Calculated properties

With ωB97X-D3(BJ), we obtain for the protolysis of Rh(Me-amd)(CO)2 by PH3 in the gas phase, giving Rh(PH2)(CO)2 and HMe-amd (HMe-amd: N,N'-dimethylacetamidine, Me-amd: N,N'-dimethylacetamidinate) a length of the new rhodium–phosphorus bond in the first reaction product of 2.27 Å, a MBO(Rh–P) for the new bond in the first product of 0.99, a Hirshfeld partial charge on the Rh atom of the first product of 0.16 e, a r_H–N (new bond in product 2) of 1.00 Å and a H-N Mayer BO (bond formed, product 2) of 0.97.